Simulation summary

amorphous In-Ga-Zn-O (In:Ga:Zn = 2:1:3), O atom (bonded to 1 In, 1 Ga and 2 Zn; 3.78 Å from the defect) at two interstitial H from a split H2 (charge 0; as one H on metal and a hydroxyl; the metals nearest to either H are Zn at 1.7 Å, Zn at 1.8 Å, Zn at 2.2 Å, In at 2.6 Å and In at 2.8 Å)
functional: LAK on r²SCAN geometries
remark: such values missed their lab check; a learned potential made the glass
electric quadrupole coupling constant C_Q of the O-17 nucleus: -2.94 MHz

amorphous oxide of Ga and Zn in the atomic ratio 2:1, O atom (bonded to 2 Ga and 1 Zn; to 3 Ga and 1 Zn without the defect; 2.90 Å from the defect) at an O vacancy (charge +2; the missing O was bonded to 3 Ga; nearest metals Ga at 2.7 Å, Ga at 2.7 Å, Ga at 3.3 Å, Zn at 3.3 Å and Ga at 3.3 Å)
functional: LAK on r²SCAN geometries
remark: such values missed their lab check; a learned potential made the glass
electric quadrupole coupling constant C_Q of the O-17 nucleus: -4.07 MHz